Calculated properties

## Pt3PdSi4 (space group Pm)
rSCAN results
near-Fermi-level density of states (DOS, window half-width ≈ 0.4 eV): 0.240 states/eV per atom

## SnAu3Ag (space group C2/c)
HSE06 hybrid DFT results
calculated energy band gap: 0.0 eV

## Ga2ZrF8 (space group C2/m), on the lattice of TiGa2F8
DFT (PBEsol) results
orientationally averaged effective hole mass (harmonic average): 1.722 m_e

## MnZrGe (space group P-62m), spins parallel
DFT-LDA results
remark: doubtful: it relaxed to a cell whose proportions differ from the given one's by over 8%
near-Fermi-level density of states (DOS, window half-width ≈ 0.2 eV): 0.597 states/eV per atom
largest atomic spin magnetic moment: 0.000 μ_B

## OsHBr2Cl4 (space group C2/m)
Hartree-Fock results
largest atomic spin magnetic moment: 2.931 μ_B

## HgB4O7 (mercury tetraborate) (space group Cmcm)
DFT (PBEsol) results
low-frequency dielectric constant: 10

## K2NaTa3O9 (space group P-3m1), -2.4% biaxial strain in the (0001) plane
DFT (PBEsol) results
mean atomic volume: 12 Å³/atom

## CuKCs4O2S (space group P4/mmm)
r2SCAN meta-GGA results
K0: 23 GPa

## Zr5Sb (space group Cmmm)
DFT (PBEsol) results
calculated energy band gap: 0.0 eV

## Ni2FeAlC (space group P4/mmm)
r2SCAN meta-GGA results
near-Fermi-level density of states (DOS, window half-width ≈ 0.2 eV): 0.397 states/eV per atom
degree of spin polarisation around EF: 20.11 %
largest atomic spin magnetic moment: 1.985 μ_B

## Sb3P5O14 (space group P-1)
r2SCAN meta-GGA results
remark: doubtful
orientationally averaged effective hole mass (harmonic average): 3.536 m_e

## K2InGaSb2 (space group Cm)
HSE06 hybrid DFT results
mean atomic volume: 35 Å³/atom